## Sr$_{3}$PdAl$_{3}$Ge$_{2}$ (strontium palladium aluminum germanide) (P$\bar{6}$2m)
DFT (LDA) results
mean density of states in a window of roughly ±0.4 eV centred on E$_{F}$: 0.414 states/eV per atom

## D022 titanium trialuminide
vdW-DF2 results
mean density of states in a window of roughly ±0.4 eV centred on E$_{F}$: 0.469 states/eV per atom

## Mg-Hf-Pt-Pd compound MgHfPtPd (F$\bar{4}$3m), point defect Hf$_{Pt}^{0}$, 32-atom host supercell
DFT-r2SCAN results
mean density of states in a window of roughly ±0.4 eV centred on E$_{F}$: 0.592 states/eV per atom

## Ti5V3C2N2 (Cm), O substituting for C (next to 3 Ti and 3 V), 1 in 4
DFT-HSE06 results
mean density of states in a window of roughly ±0.4 eV centred on E$_{F}$: 0.459 states/eV per atom

## Mg-Au-Ag-Zn compound Mg$_{2}$Au$_{4}$AgZn (P4/mmm), point defect Au$_{Ag}^{0}$, 32-atom host supercell
DFT-HSE06 results
mean density of states in a window of roughly ±0.4 eV centred on E$_{F}$: 0.238 states/eV per atom

## Cu$_{3}$AsS$_{4}$ (P$\bar{4}$3m), point defect B$_{As}$, on 1 of 4 sublattice sites
DFT-HSE06 results
mean density of states in a window of roughly ±0.4 eV centred on E$_{F}$: 0.356 states/eV per atom

## L12 TaRh$_{3}$ (Pm$\bar{3}$m), point defect Al$_{Rh}$, doped with 3.7% aluminum
DFT-HSE06 results
mean density of states in a window of roughly ±0.4 eV centred on E$_{F}$: 0.351 states/eV per atom

## trigonal barium disilicide (P$\bar{3}$m1), point defect Sc$_{Ba}$, doped with 16.7% scandium
DFT-r2SCAN results
mean density of states in a window of roughly ±0.4 eV centred on E$_{F}$: 0.273 states/eV per atom

## ScSeS (C2/m), point defect Sc$_{Se}^{0}$, 36-atom host supercell
DFT-PBEsol results
mean density of states in a window of roughly ±0.4 eV centred on E$_{F}$: 0.209 states/eV per atom

## Pt-Sn compound Pt$_{2}$Sn$_{3}$ (P6$_{3}$/mmc), point defect Sc$_{Sn}$ (10-fold site), doped with 4.17% scandium
HSE12s results
mean density of states in a window of roughly ±0.4 eV centred on E$_{F}$: 0.262 states/eV per atom

## Ta-Nb-Sn compound TaNbSn$_{4}$ (I4/mcm)
DFT-PBEsol results
mean density of states in a window of roughly ±0.4 eV centred on E$_{F}$: 0.576 states/eV per atom

## Ru-Al compound Ru$_{2}$Al$_{3}$ (I4/mmm), point defect Pt$_{Al}$ (next to 6 Al and 8 Ru), doped with 16.7% platinum
DFT-r2SCAN results
mean density of states in a window of roughly ±0.4 eV centred on E$_{F}$: 0.394 states/eV per atom

## Sr-Pt-Ni-Al compound Sr$_{2}$Pt$_{3}$NiAl$_{4}$ (C222), point defect La$_{Sr}$, on 1 of 6 sublattice sites
BEEF-vdW results
mean density of states in a window of roughly ±0.4 eV centred on E$_{F}$: 0.566 states/eV per atom

## Ti6VSb2 (P-62m)
SCAN+rVV10 results
mean density of states in a window of roughly ±0.4 eV centred on E$_{F}$: 0.953 states/eV per atom

## Ag-Zn compound AgZn$_{4}$ (C2/m), point defect V$_{Ag}^{0}$, 30-atom host supercell
DFT-PBEsol results
mean density of states in a window of roughly ±0.4 eV centred on E$_{F}$: 0.280 states/eV per atom

## C15 NbCr2 (Fd-3m), Hf substituting for Cr, 25% Hf
DFT-r2SCAN results
mean density of states in a window of roughly ±0.4 eV centred on E$_{F}$: 0.691 states/eV per atom

## CaPt$_{5}$Sb (calcium platinum antimonide) (P$\bar{1}$), point defect V$_{Ca}^{0}$ (18-fold site), 42-atom host supercell
DFT-r2SCAN results
mean density of states in a window of roughly ±0.4 eV centred on E$_{F}$: 0.603 states/eV per atom

## Cs2NaTiF6 (Fm-3m), neutral Ti interstitial, 30-atom cell
rMS-RPBEl results
mean density of states in a window of roughly ±0.4 eV centred on E$_{F}$: 0.216 states/eV per atom
spin polarisation near the Fermi level: 59.68 %
total spin magnetic moment of the cell: 3.233 μ_B
maximum spin magnetic moment on a single atom: 0.960 μ_B

## AgS$_{2}$ (silver sulfide) (Pa$\bar{3}$)
vdW-DF-cx results
mean density of states in a window of roughly ±0.4 eV centred on E$_{F}$: 0.476 states/eV per atom

## TiPt$_{3}$Te$_{8}$ (titanium platinum telluride) (P$\bar{3}$m1), point defect Ti$_{Pt}^{0}$ (site 1 of 2), 36-atom host supercell
rVV10 results
mean density of states in a window of roughly ±0.4 eV centred on E$_{F}$: 0.611 states/eV per atom

## Mg-Zr-Ga compound MgZrGa$_{6}$ (P4/mmm), point defect Cd$_{Ga}$ (site 2 of 2), on 1 of 24 sublattice sites
DFT-HSE06 results
mean density of states in a window of roughly ±0.4 eV centred on E$_{F}$: 0.313 states/eV per atom

## Zr$_{4}$S$_{5}$SeTe$_{2}$ (Pm), point defect N$_{S}$ (site 5 of 5), on 1 of 15 sublattice sites
HSE06+D3(BJ) results
mean density of states in a window of roughly ±0.4 eV centred on E$_{F}$: 0.100 states/eV per atom

## Hf-Pd-Ag compound HfPd$_{2}$Ag (P4/mmm), point defect V$_{Ag}^{0}$, 32-atom host supercell
DFT-PBEsol results
mean density of states in a window of roughly ±0.4 eV centred on E$_{F}$: 0.361 states/eV per atom

## Hf$_{3}$Zr$_{3}$CN$_{5}$ (P3m1), point defect V$_{N}^{0}$ (site 5 of 5), 36-atom host supercell
DFT (LDA) results
mean density of states in a window of roughly ±0.4 eV centred on E$_{F}$: 0.269 states/eV per atom